Computed values

r²SCAN gives monoclinic Sc₆GeTe₅ (space group C2/m) an interband ε2 (0.5 eV) of 39, an interband ε2 (0.75 eV) of 21, an interband ε2 (1 eV) of 8.6, an interband ε2 (1.25 eV) of 6.1, an interband ε2 (1.5 eV) of 5.2 and an interband ε2 (2 eV) of 5.9.

r²SCAN predicts that Ti5TaIn2 (space group I4/mmm) has an electrons per atom (filled shells, Ti 3d) of 2.9, a band centre from the Fermi level (filled shells, Ti 3d) of -1.20 eV, an electrons per atom (filled shells, Ta 5d) of 4.2, a band centre from the Fermi level (filled shells, Ta 5d) of -1.32 eV, an electrons per atom (filled shells, In 5s) of 1.2 and a band centre from the Fermi level (filled shells, In 5s) of -6.00 eV.